Simulation summary

Formula  Symmetry  System  Theory  Remark  Conduction band minimum below the vacuum level [eV]
WMoS₄  Cm  ultrathin sheet, 2 ML  r²SCAN+rVV10  doubtful  4.21